Task: estimate the rev-vdW-DF2 result for solid Mn(C14H23)2 (C14H23 has SMILES CC(C)c1cc(C(C)C)c(C(C)C)[cH-]1) (molecular crystal, space group P-1, 1 formula unit per primitive cell) (remark: this method missed its lab check on differences between like compounds; this functional's sublimation energies depend on the pseudopotentials).
Answer: sublimation enthalpy at 298 K 147.9 kJ/mol

Q: What does r2SCAN+rVV10 give for the band of the bend of NH bonded to two Si (the 2nd highest in wavenumber of 3 such; 2 modes per cell) at the reacting site after the step N-H* + Si(nPr)Cl3 → N-Si(nPr)Cl2* + HCl on β-Si3N4(0001) with 6.0 NH2 and 6.0 NH per nm² (1.5 nm² cell) (remark: such values missed their lab check in r2SCAN+rVV10; the product may have lower forms)?
A: The harmonic wavenumber (intensity-weighted mean) is 1196 cm-1 and the harmonic wavenumber with D in place of H is 1031 cm-1.

Task: estimate the r2SCAN+rVV10 result for a N3≡Ga• dangling bond near the SiO2/GaN(1-100) interface (0.7 Å into the GaN from interface 2, total charge 0, reaction: Ga• + H2O → Ga-OH + H) (remark: one path at one site in one model; a doubtful saddle; no saddle lies above both ends; not checked against measurements).
Answer: reverse barrier 0.00 eV

Q: What does HSE06 on r2SCAN geometries give for an O atom (bonded to 4 Zn; 3.33 Å from the defect) at interstitial H (charge -1; as a hydroxyl; nearest metals Zn at 2.5 Å, Zn at 2.6 Å, Zn at 2.7 Å, Zn at 2.8 Å and Zn at 2.9 Å) in amorphous Ga-Zn oxide (Ga:Zn = 1:5) (remark: such values missed their lab check; a learned potential made the glass; metals trap two of the electrons, and in HSE06 such forms are almost never as stable as charge +1; includes a lasting rearrangement of the glass)?
A: The quadrupole coupling C_Q of ¹⁷O is 1.38 MHz.

Task: estimate the HSE06 ΔSCF on r2SCAN geometries result for In on Sn's site next to a vacancy of O in α-SnO [P4/nmm] (charge +1, atom: O with 3 Sn at 2.15 to 2.26 Å and 1 In at 2.41 Å, 2.4 Å from the defect) (remark: such values missed their lab check).
Answer: core-level O 1s binding-energy shift (relative to the perfect crystal) 0.04 eV

Q: What does DFT (LDA) give for tetragonal (P42/nmc) HfO2 with Eu on 12.5% of the cation sites and compensating vacancies on 3.12% of the O sites (stress-free, one quasi-random Hf28Eu4O62 cell) (remark: the same calculation in r2SCAN+rVV10 missed its lab check; the tetragonal cell is distorted, and is tetragonal only on average)?
A: The energy relative to the polar Pca21 phase is -28.0 meV per formula unit.

Q: What does a collision-limit estimate on ωB97M-V//PBE0-D3(BJ) give for the gas-phase reaction Hf(SiMe3)(OMe)3 → Hf(OMe)3 + SiMe3 (remark: not checked against measurements)?
A: The log10 of an upper bound on the high-pressure rate constant in s⁻¹ (200 °C) is -10.5, the log10 of an upper bound on the high-pressure rate constant in s⁻¹ (300 °C) is -5.2 and the log10 of an upper bound on the high-pressure rate constant in s⁻¹ (400 °C) is -1.5.

Q: What does LAK on r2SCAN geometries give for an O atom (bonded to 4 In; 3.08 Å from the defect) at interstitial H (charge +1; as a hydroxyl; nearest metals In at 2.4 Å, In at 2.6 Å, In at 2.7 Å, In at 2.8 Å and In at 3.1 Å) in non-crystalline In–Ga–Zn oxide with [In]:[Ga]:[Zn] = 10:1:1 (remark: such values missed their lab check; a learned potential made the glass; the sign means little, as η is near 1)?
A: The quadrupole coupling C_Q of ¹⁷O is -2.25 MHz.

Q: What does DFT (r2SCAN) give for cubic SnBaO3 [Pm-3m] (cubic perovskite structure, in tension along [111], other stresses relaxed) (remark: past the first instability in r2SCAN)?
A: The shortest Ba-O distance (among the unstrained crystal's neighbours, at the highest stress) is 2.8 Å, the longest Ba-O distance (among the unstrained crystal's neighbours, at the highest stress) is 3.60 Å, the shortest Sn-O distance (among the unstrained crystal's neighbours, at the highest stress) is 2.28 Å and the longest Sn-O distance (among the unstrained crystal's neighbours, at the highest stress) is 2.28 Å.

Task: estimate the r2SCAN with semicore states result for an O atom (bonded to 3 In and 1 Ga at 2.04 to 2.35 Å) in non-crystalline In-Ga oxide of metal composition In:Ga = 2:1 (defect-free, quenched sample 4) (remark: such values missed their lab check; a learned potential made the glass).
Answer: quadrupole coupling C_Q of ¹⁷O -1.72 MHz

Q: What does DFT (PBEsol) give for interfacial Sn in the Ru(0001)/N-TiN(111) coincidence interface (N-terminated TiN) (one solute atom per 1.01 nm², matched at 16:13 surface cells, rotated by 13.9°, TiN strained by 0.3% and 0.3%) (remark: the same calculation in r2SCAN missed its lab check; an idealized interface, with no sites tried inside the TiN)?
A: The Rice-Wang change in the work of separation per solute atom (negative if embrittling) (solute on the Ru fracture surface) is -2.04 eV.

Q: What does PBEsol (partly with r2SCAN force constants) + T-matrix and Boltzmann transport give for N at the Sb position in cubic AlSb (charge -1, 1 unpaired electron, no free-carrier scattering, 1e20 defects/cm³) (remark: the same calculation in r2SCAN missed its lab check on dopants that give free carriers; leaves out scattering by the defect's spin or reorientation)?
A: The mean phonon-defect scattering rate from the mass change alone (0.5 THz) is 0.061 ns⁻¹, the mean phonon-defect scattering rate from the mass change alone (1 THz) is 0.99 ns⁻¹, the mean phonon-defect scattering rate from the mass change alone (1.5 THz) is 7.9 ns⁻¹, the mean phonon-defect scattering rate from the mass change alone (2 THz) is 32 ns⁻¹ and the mean phonon-defect scattering rate from the mass change alone (3 THz) is 130 ns⁻¹.

Q: What does r2SCAN with semicore states give for an O atom (bonded to 2 Ga and 2 Zn at 1.91 to 2.08 Å) in amorphous Ga-Zn oxide (Ga:Zn = 2:1) (defect-free, quenched sample 5) (remark: such values missed their lab check; a learned potential made the glass; the sign means little, as η is near 1)?
A: The quadrupole coupling C_Q of ¹⁷O is 1.94 MHz.

Task: estimate the r2SCAN+rVV10 on rev-vdW-DF2 geometries result for an ordered monolayer of the thiol C11H22S (R-SH → RS* + ½ H2, R = undec-10-enyl) on (111) face of bare rhodium (4.02 molecules per nm², 1 per cell) (remark: not checked against measurements).
Answer: reaction energy per molecule (from the uncoated surface and the gas, negative if favourable) -3.05 eV and work function of the uncoated surface 5.24 eV

Q: What does DFT (LDA) give for a bilayer of GaSe-type Ga2SSe (S-Ga-Ga-Se from the bottom) on ZrS2 sliding from AbC AccA to AbC BaaB stacking (sites lettered from the bottom, anions in capitals, strained to a common lattice) (remark: not checked against measurements; the LDA lacks long-range dispersion)?
A: The interlayer binding energy (in AbC AccA stacking) is 10.63 meV/Å².

Q: What does ωB97M-V//r2SCAN+rVV10 give for the ligand transfer F* + SiHCl(CH3)2 → Cl* + SiHF(CH3)2, which hands Cl to a top Li atom (originally bonded to 5 F) on (100) LiF surface (1.18 nm² cell) (remark: not checked against measurements; the product has a lower form)?
A: The reaction energy (from the separated reactants to the separated products) is 1.54 eV and the desorption energy of the gaseous product is 1.07 eV.

Task: estimate the DFT (r2SCAN) result for the recoil ejection of F from the surface of initially bare Mo(110), then modified (added F: 7.2 per nm²) (kick along the outward normal to the F atom, which has 3 F-Mo bonds to the surface and is outermost, 0.84 nm² cell at 0 K) (remark: this method missed its lab check on differences between elements' cohesive energies).
Answer: frozen-atom removal energy (to take neutral F far away with every atom frozen) 5.39 eV

Task: estimate the DFT (r2SCAN) result for an O atom (neighbours Ga at 1.75 Å (which has 4 O), Zn at 1.90 Å (4 O), In at 2.16 Å (4 O); 3.3 Å from the defect) at an O vacancy with one H 2.5 Å away (charge -1; as H on metal; the missing O was bonded to 2 In and 2 Zn; the metals nearest to the vacant site are In at 1.7 Å, Zn at 1.8 Å, In at 2.1 Å, Zn at 2.3 Å and Ga at 3.4 Å) in InGaZnO4 (amorphous, low density, 5.24 g/cm³) (remark: such values missed their lab check; a learned potential made the glass; it may ionize in a larger cell; metals trap two of the electrons, and in HSE06 such forms are almost never as stable as charge +1).
Answer: quadrupole coupling C_Q of ¹⁷O 4.68 MHz and field-gradient asymmetry η 0.59

Q: What does r2SCAN+rVV10 give for Al2Se2Te quintuple layer of α-In2Se3 type (Te-Al-Se-Al-Se from the top) (the polar form is the one with its fourfold metal below, in the reversed form with its fourfold metal above, on the polar form's lattice) (remark: not checked against measurements)?
A: The valence band maximum relative to the vacuum above (at 0.29 of the way from Γ to M) is -5.107 eV and the conduction band minimum relative to the vacuum above (at M) is -2.757 eV.

Task: estimate the r2SCAN-D4//ωB97X-D3(BJ) result for the product complex of the gas-phase protolysis Rh(MeCp)(chd) + CH3SH → Rh(CH3S)(chd) + MeCpH (singlet; MeCpH: 1-methylcyclopentadiene, chd: 1,3-cyclohexadiene) (remark: not checked against measurements).
Answer: enthalpy at 298 K relative to the separated reactants 9.6 kJ/mol

Task: estimate the PBEsol ΔSCF on r2SCAN+rVV10 geometries result for an N atom (bonded to 2 C and Hf) of intact adsorbed Hf(NEt2)4 on clean (0001) surface of ruthenium (coverage 0.63 per nm²) (remark: not checked against measurements; the hole is probably overscreened in this small cell; a charge-transfer final state, so the main line may lie higher).
Answer: core-level N 1s binding-energy shift (relative to N bonded to 2 C and Hf in gaseous Hf(NEt2)4, after adding the adsorbate-free surface's work function) 0.37 eV

Task: estimate the HSE06-D3(BJ)//r2SCAN+rVV10 result for the reaction O-H* + HfCl4 → O-HfCl3* + HCl (first ligand exchange) on hydroxylated monoclinic ZrO2(001), with 7.5 bridging OH per nm² (1.07 nm² cell) (remark: r2SCAN+rVV10 missed its lab check on barriers; a higher saddle may lie on the way; a lower path may exist; the saddle covers only a later part of the step; the saddle covers only part of the step).
Answer: reverse barrier (from the adsorbed products) 0.62 eV

Task: estimate the PBE0-D4//rev-vdW-DF2 result for solid Tb(diglyme)(hfac)3 (molecular crystal, space group Pna21, 4 formula units per primitive cell) (remark: the same calculation in rev-vdW-DF2 missed its lab check on differences between like compounds).
Answer: static sublimation energy (no vibrations) 124.7 kJ/mol, sublimation enthalpy at 298 K (estimated as the static energy minus 2RT) 119.7 kJ/mol and D4 dispersion part of the static sublimation energy 125.2 kJ/mol

Task: estimate the RPBE on r2SCAN geometries result for palladium in place of an tantalum atom in amorphous Ta50C25N25 (mean over sites) (remark: not checked against measurements; a learned potential made the glass).
Answer: substitution energy (against bulk Pd and bulk Ta) 1.47 eV

Q: What does r2SCAN with semicore states give for an O atom (bonded to 3 Ga at 1.86 to 2.09 Å) in non-crystalline Ga-Zn oxide of metal composition Ga:Zn = 5:1 (defect-free, quenched sample 8) (remark: such values missed their lab check; a learned potential made the glass)?
A: The quadrupole coupling C_Q of ¹⁷O is 4.80 MHz.

Q: What does harmonic transition-state theory on optB88-vdW//rev-vdW-DF2 give for the reaction CH2OH* → CH2* + OH* on Al-terminated NiAl(100) (remark: the same calculation in rev-vdW-DF2 missed its lab check on barriers)?
A: The log10 of the forward rate constant in s⁻¹ (200 °C) is 9.6, the log10 of the forward rate constant in s⁻¹ (300 °C) is 10.4, the log10 of the forward rate constant in s⁻¹ (400 °C) is 10.9 and the log10 of the backward rate constant in s⁻¹ (300 °C, per site at unit coverages) is -7.1.

Task: estimate the transition-state theory on r2SCAN+rVV10 result for the reaction Ta-O + CH3OH → Ta-OCH3 + H-O of one molecule with one Ta-O bond in amorphous phase of Ta2O5 (at one 2.11 Å bond picked as typical, with the attacked Ta bonded to 6 O, and the leaving O to 3 Ta at angles of 104° and 127° to the bond) (remark: not checked against measurements; a learned potential made the glass; other bonds change too; the search is unsure in glasses with a metal; the attacked bond doesn't fully break; no tunnelling or back reaction).
Answer: log10 of the rate constant in s⁻¹ (once the molecule is beside the bond, 400 °C) 8.6 and log10 of the rate constant in s⁻¹ (once the molecule is beside the bond, 900 °C) 10.6

Task: estimate the hybrid DFT (HSE06) result for interstitial B in B1 PbSe.
Answer: distance from the B atom to its nearest neighbour, Se (charge +3) 2.10 Å and distance from the B atom to its nearest neighbour, Se (charge +1) 2.06 Å

Q: What does LAK on r2SCAN geometries give for a Ga atom (bonded to 4 O; to 5 O without the defect; 2.91 Å from the defect) at interstitial H (charge -1; as a hydroxyl; nearest metals Zn at 2.4 Å, Zn at 2.5 Å, Ga at 2.6 Å, Zn at 2.7 Å and Ga at 2.9 Å) in non-crystalline Ga-Zn oxide of metal composition Ga:Zn = 1:1 (remark: such values missed their lab check; a learned potential made the glass; metals trap two of the electrons; the sign means little, as η is near 1)?
A: The quadrupole coupling C_Q of ⁷¹Ga is 14.3 MHz.

Task: estimate the LAK on r2SCAN geometries result for a Zn atom (bonded to 4 O at 1.91 to 2.16 Å) in amorphous In-Zn oxide (In:Zn = 1:1) (defect-free, quenched sample 7) (remark: such values missed their lab check; a learned potential made the glass).
Answer: quadrupole coupling C_Q of ⁶⁷Zn 25.2 MHz

Task: estimate the DFT (r2SCAN) result for Cr at the La position in A-La2O3 (net spin 0 μB at charge +3 and 1 μB at charge +2) (remark: from an extrapolated curve; such barriers missed their lab check, and real ones can be far lower).
Answer: classical capture barrier from the configuration-coordinate curves (electron capture at charge +3) 1.60 eV

Task: estimate the RPBE result for a near-interface Si dangling bond with three C back-bonds at Al2O3/4H-SiC(0001) (0.8 Å into the 4H-SiC from interface 1, the Si face, (0001), of 4H-SiC against Al2O3, total charge 0, reaction: Si• + NH3 → Si-NH2 + H) (remark: one path at one site in one model; an end point may not be fully relaxed; the climb out of an intermediate well exceeds this barrier; more than one step, with one saddle converged; not checked against measurements).
Answer: reverse barrier 0.97 eV